Calculated properties

Q: What does r2SCAN+rVV10 give for monoclinic Cu2CdIn2Se5 (space group #8)?
A: The rms displacement of Cu along the a axis at 298 K is 0.145 Å, the √⟨u_b²⟩ of Cu at 298 K is 0.138 Å, the r.m.s. amplitude of thermal vibration of Cu along the c-axis at T = 298 K is 0.153 Å, the rms displacement of Cd along the a axis at 298 K is 0.141 Å, the √⟨u_b²⟩ of Cd at 298 K is 0.147 Å and the r.m.s. amplitude of thermal vibration of Cd along the c-axis at T = 298 K is 0.143 Å.

Task: estimate the r2SCAN meta-GGA result for hexagonal CaNi2H6 (space group #191).
Answer: lowest plasmon energy ħω_pl 1.56 eV, interband threshold energy Eib 0.47 eV and photon-energy span of the clear window above the plasmon 0.29 eV

Task: estimate the HSE06 hybrid DFT result for Cu substituting for Al in a-AlN (remark: this method failed its lab check in oxides; a learned potential made the glass).
Answer: σ[ε(-1/-2)] over sites, level referenced to the VBM 0.47 eV

Q: What does r2SCAN + SOC give for orthorhombic CrCoNi (space group #44)?
A: The anisotropy constant K is 0.34 MJ/m³ and the E_MCA is 0.036 meV per magnetic atom.

Task: estimate the r2SCAN+U result for tetragonal FeOsO4 (space group #109).
Answer: single-axis rms displacement u_rms (Fe, 0 K) 0.039 Å, single-axis rms displacement u_rms (Os, 0 K) 0.025 Å and single-axis rms displacement u_rms (O, 0 K) 0.052 Å

Q: What does r2SCAN + SOC give for MnFeBr6 (space group C2/c)?
A: The Mn orbital moment for magnetization along [1 0 −0.81] is 0.035 μ_B, the Fe orbital moment for magnetization along [1 0 −0.81] is 0.074 μ_B, the Mn orbital moment for magnetization along [1 0 0.37] is 0.027 μ_B and the Fe orbital moment for magnetization along [1 0 0.37] is 0.057 μ_B.

Task: estimate the r2SCAN+rVV10 shifted to the HSE06 gap result for triclinic C26H26F6N8O6Si (space group #2).
Answer: Abbe number 8.5

Q: What does r2SCAN meta-GGA give for the 193Ir Mössbauer parameters of monoclinic Lu5Ir2 (space group #15)?
A: The Mössbauer quadrupole splitting of iridium is 2.91 mm/s, the iridium electric field gradient (Vzz) is 17.8 ×10²¹ V/m² and the EFG asymmetry (Ir) is 0.59.

Q: What does r2SCAN+rVV10 give for GeNbSe4 (space group P21)?
A: The hole density-of-states effective mass is 9.8 m0, the effective valence band density of states (300 K) is 7.7e+20 cm⁻³ and the energy offset between the first and second valence bands is 0.00 eV.

Task: estimate the HSE06 + SOC result for conduction-band electrons in 14H-silicon carbide.
Answer: Seebeck coefficient S at T = 600 K and doping concentration 1e+18 cm⁻³ -567 uV/K, Seebeck coefficient S at T = 600 K and doping concentration 1e+20 cm⁻³ -184 uV/K and Seebeck coefficient S at T = 600 K and doping concentration 1e+21 cm⁻³ -62 uV/K

Q: What does r2SCAN meta-GGA give for an amorphous Ti0.7Al0.3O1.85 gate dielectric on Si (remark: a learned potential made the glass; this method failed its lab check)?
A: The dielectric film density is 3.023 g/cm3 and the optical permittivity of the dielectric is 3.773.

Task: estimate the r2SCAN+rVV10 with HSE06 band edges result for Gd substituting for Ag in monoclinic Ag2In2TeSe3 (space group #5) (optimal growth conditions for forming the defect) (remark: further charges may be stable).
Answer: formation energy for EF in the middle of the band gap 1.63 eV